- MoGa4 (Immm): PBEsol density of states within about 0.2 eV of the Fermi energy 0.282 states/eV per atom
- ZrPtAs2Cl2 (P2/m): r2SCAN density of states within about 0.2 eV of the Fermi energy 0.278 states/eV per atom
- zinc phosphide (Pn-3m): LAK density of states within about 0.2 eV of the Fermi energy 0.049 states/eV per atom
- WVS2Se2 (P3m1): LDA density of states within about 0.2 eV of the Fermi energy 0.553 states/eV per atom, largest atomic spin magnetic moment 0.000 μB, spin polarization P close to the Fermi level -31.74 %
- Ti2CS2 (I4/mmm): LDA (remark: doubtful) density of states within about 0.2 eV of the Fermi energy 0.260 states/eV per atom
- fluorite-type cobalt disilicide, under 6 GPa pressure: SCAN density of states within about 0.2 eV of the Fermi energy 0.308 states/eV per atom, average Fermi velocity 8.153 10⁵ m/s
- Hf3TiCN3 (I4mm): r2SCAN density of states within about 0.2 eV of the Fermi energy 0.293 states/eV per atom
- SbPbPCl, 2D sheet: r2SCAN (remark: doubtful) density of states within about 0.2 eV of the Fermi energy 0.285 states/eV per atom
- TaWO4 (P-6m2), +1.5% biaxial strain parallel to (0001), zero out-of-plane strain: PBEsol density of states within about 0.2 eV of the Fermi energy 0.478 states/eV per atom
- GeSi3C3Sn (P3m1): optB86b-vdW density of states within about 0.2 eV of the Fermi energy 0.217 states/eV per atom
- face-centered cubic gold: PBE density of states within about 0.2 eV of the Fermi energy 0.291 states/eV per atom, average Fermi velocity 13.30 10⁵ m/s, GH 18.76 GPa, polycrystalline Young's modulus (Hill) 53.89 GPa, second-order elastic constant C11 155.7 GPa, second-order elastic constant C12 133.7 GPa; vs measured: shear modulus 27.8 GPa (298 K), Young's modulus 82.7 GPa (fcc), C11 190 GPa (fcc, 298 K), C12 162 GPa (fcc)
- Li2Mg4CoAu (R-3m), -1.2% uniaxial strain along [0001]: PBE density of states within about 0.2 eV of the Fermi energy 0.529 states/eV per atom